First-principles data

Crystal & Space group & Theory & Result \\
\hline
hexagonal La₃Sc₂Ge₃ & P6₃/mcm & r²SCAN & N(E_F) 0.60 per eV per atom \\
orthorhombic BaNd₂Ti₃O₁₀ & Cmcm & r²SCAN & bulk elastic modulus 144 GPa \\